Formula	Symmetry	Functional	Result
strontium palladium oxide (SrPd$_4$O$_8$)	R$\bar{3}$m, #166	LDA	density of states N(E) averaged over approximately E$_F$ ± 0.4 eV 0.798 states/eV per atom
Hf$_6$SnBi$_2$ intermetallic	P$\bar{6}$2c, #190	PBEsol	density of states N(E) averaged over approximately E$_F$ ± 0.4 eV 0.694 states/eV per atom; Voigt–Reuss–Hill shear modulus 25.18 GPa; Young's modulus E in the Hill approximation 70.55 GPa; frequency of the highest optical mode at Γ in the computed cell 208.6 cm^-1; Poisson's ratio ν$_H$ in the Hill approximation 0.401; v$_L$ (polycrystal) 3.381 km/s